{"formula": "HfAl2Si", "sg": "Cmcm", "xc": "r²SCAN", "calculated energy band gap [eV]": 0.00}
{"formula": "YCuSn2", "sg": "P4/nmm", "xc": "r²SCAN", "absorption cross section per particle volume (C_abs/V) for a small sphere immersed in water, 400 to 700 nm [μm²/μm³]": 20, "absorption cross section per particle volume (C_abs/V) for a small sphere immersed in water, 700 to 1350 nm [μm²/μm³]": 3.8}
{"formula": "Mo2NCl7", "sg": "P-1", "xc": "r2SCAN+U+rVV10", "heat of formation [eV per atom]": -0.83}
{"formula": "Au5InTe", "sg": "P4/mmm", "xc": "r²SCAN", "Drude plasma energy ħΩ_p [eV]": 5.72, "rms Fermi velocity ⟨v_F²⟩^(1/2) [×10⁵ m/s]": 8.47, "figure of merit ρ0λ [×10⁻¹⁶ Ω m²]": 14.0, "lowest plasma frequency ωp [eV]": 5.68, "ħω_p (max) [eV]": 5.80, "figure of merit ρλ along the optimal transport axis [×10⁻¹⁶ Ω m²]": 13.5}
{"formula": "C3H4BrCdN3S", "sg": "P21/c", "xc": "r2SCAN+rVV10 shifted to the HSE06 gap", "lowest photon energy with direct absorption coefficient α_dir ≥ 1 μm⁻¹ [eV]": 4.67, "calculated absorption edge offset above Eg [eV]": 0.18, "lowest photon energy with direct absorption coefficient α_dir ≥ 10 μm⁻¹ [eV]": 4.84, "optical absorption coefficient for vertical transitions at a wavelength of 589 nm [per μm]": 0.00, "ideal solar conversion efficiency of a 0.5 micron thick PV cell without phonon-assisted absorption [%]": 0.0}
{"formula": "Ti2PtAl", "sg": "P4/mmm", "xc": "r²SCAN", "logarithmic volume derivative of the magnetic moment": 0.93, "bulk modulus [GPa]": 160}
{"formula": "Sr3Pd3Ga2", "sg": "Pnma", "xc": "r²SCAN", "atomic volume [A^3/atom]": 24.5}
{"formula": "NaCo2As3O10", "sg": "P-1", "xc": "r2SCAN+U", "elastic constant C24 [GPa]": 12.1, "elastic constant C25 [GPa]": 15.1, "elastic constant C26 [GPa]": -6.1, "elastic constant C34 [GPa]": 8.2, "elastic constant C35 [GPa]": 19.6, "elastic constant C36 [GPa]": 0.9}
{"formula": "Ba2Mn2Sb2O", "sg": "P63/mmc", "xc": "r2SCAN+rVV10 shifted to the HSE06 gap", "calculated absorption edge offset above Eg [eV]": 0.31, "lowest photon energy with direct absorption coefficient α_dir ≥ 10 μm⁻¹ [eV]": 1.88, "optical absorption coefficient for vertical transitions at a wavelength of 589 nm [per μm]": 18, "ideal solar conversion efficiency of a 0.5 micron thick PV cell without phonon-assisted absorption [%]": 22.8}
{"formula": "LaYbOs2Si2", "sg": "P4mm", "xc": "r²SCAN", "heat of formation [eV per atom]": -0.66}
{"formula": "C2H5N3NaO4PS", "sg": "P-1", "xc": "r2SCAN+rVV10", "G-modulus [GPa]": 8.4, "Young's modulus [GPa]": 22.6, "Poisson coefficient": 0.35, "crystallographic density Dx [g/cm³]": 1.95, "bulk modulus [GPa]": 22.5, "A^U": 2.5}
{"formula": "YPuO2Te", "sg": "I4mm", "xc": "HSE06", "calculated smallest direct gap [eV]": 2.31}
{"formula": "TaNbSi", "sg": "Fmmm", "xc": "r²SCAN", "interband part of Im ε(ω) at a photon energy of 3 eV": 19, "interband part of Im ε(ω) at a photon energy of 5 eV": 9.1}
{"formula": "Ag2Au9Sb", "sg": "P4/mmm", "xc": "r²SCAN", "electronic density of states at the Fermi level N(EF) [per eV per atom]": 0.28}
{"formula": "Ag2CuGeTe4", "sg": "I-4", "xc": "r2SCAN+rVV10", "worst-axis resistivity scaling figure of merit ρ0 × λ [×10⁻¹⁶ Ω m²]": 27.6}
{"formula": "Rb6ReP4", "sg": "P63mc", "xc": "r2SCAN+rVV10", "number of electrons per f.u. not assigned to any atom": 0.09}